DFT results

The 237Np Mössbauer spectrum of Ba2NpSnS6 (P21/c) was studied in r2SCAN+rVV10, where its neptunium isomer shift referenced to NpAl2 equals -5 mm/s.
237Np Mössbauer spectroscopy of Li3Pb2NpSe6 (lithium lead neptunium selenide) (C2/m, No. 12) was studied in r2SCAN+rVV10, where its neptunium isomer shift referenced to NpAl2 equals -3 mm/s.